{"compound": "isolated F⁰–I⁰ atom pair", "system": "collision: head-on, energy: CM frame, electronic state: lowest found", "method": "scalar-relativistic r2SCAN", "remark": "not checked against measurements", "r_min(E = 1 eV) [Å]": 1.513, "r_min(E = 3 eV) [Å]": 1.454, "r_min(E = 10 eV) [Å]": 1.330, "r_min(E = 30 eV) [Å]": 1.164, "r_min(E = 100 eV) [Å]": 0.945, "r_min(E = 300 eV) [Å]": 0.716}
{"compound": "isolated Tc⁰–Au⁰ atom pair", "system": "collision: head-on, energy: CM frame, electronic state: lowest found", "method": "scalar-relativistic ωB97M-V", "remark": "not checked against measurements", "r_min(E = 1 eV) [Å]": 2.023, "r_min(E = 3 eV) [Å]": 1.917, "r_min(E = 10 eV) [Å]": 1.715, "r_min(E = 30 eV) [Å]": 1.476, "r_min(E = 100 eV) [Å]": 1.204, "r_min(E = 300 eV) [Å]": 0.970}
{"compound": "isolated Se⁰–Bi⁰ atom pair", "system": "collision: head-on, energy: CM frame, electronic state: lowest found", "method": "scalar-relativistic LDA", "remark": "not checked against measurements; lacks spin-orbit coupling, which matters here", "r_min(E = 1 eV) [Å]": 1.886, "r_min(E = 3 eV) [Å]": 1.825, "r_min(E = 10 eV) [Å]": 1.682, "r_min(E = 30 eV) [Å]": 1.477, "r_min(E = 100 eV) [Å]": 1.202}
{"compound": "isolated B⁰–Sb⁰ atom pair", "system": "collision: head-on, energy: CM frame, electronic state: lowest found", "method": "scalar-relativistic MP2", "remark": "not checked against measurements", "r_min(E = 1 eV) [Å]": 1.568, "r_min(E = 3 eV) [Å]": 1.489, "r_min(E = 10 eV) [Å]": 1.325, "r_min(E = 30 eV) [Å]": 1.103, "r_min(E = 100 eV) [Å]": 0.833, "r_min(E = 300 eV) [Å]": 0.615}